First-principles data

At the r2SCAN level, F interstitial at the coincidence-site interface between Si-terminated CoSi₂(111) and Ta-terminated WC-type TaN(0001) (most stable site, one solute atom per 0.86 nm², matched at 7:12 surface cells, rotated by 10.9°, TaN strained by -2.2% and -2.2%) (remark: an idealized interface, with no sites tried inside the TaN) shows a minimum F-Ta distance from the solute of 1.99 Å, a minimum F-Si distance from the solute of 2.52 Å, a minimum F-N distance from the solute of 2.54 Å, a minimum F-Co distance from the solute of 2.60 Å, an atoms-in-molecules (AIM) charge of the F solute atom of -0.80 e and a fluorine solute atomic volume from Voronoi analysis of 10.9 Å3. At the r2SCAN level, F at the coincidence interface of Mo(110) with Ta-terminated WC-type TaN(0001) (most stable site, one solute atom per 1.05 nm², matched at 15:14 surface cells, rotated by 0.4°, TaN strained by 1.4% and -0.7%) (remark: an idealized interface, with no sites tried inside the TaN) shows a minimum F-Ta distance from the solute of 2.02 Å, a minimum F-Mo distance from the solute of 2.26 Å, a minimum F-N distance from the solute of 2.58 Å, an atoms-in-molecules (AIM) charge of the F solute atom of -0.83 e and a fluorine solute atomic volume from Voronoi analysis of 11.0 Å3.